Calculated properties

Within HSE06, La2Y2O4TeSe [Amm2] (remark: doubtful: it includes the strain energy of another functional's geometry) is found to have an energy relative to the composition-weighted average of LaYO2Te and LaYO2Se in their I4mm forms of 6.478 meV/atom.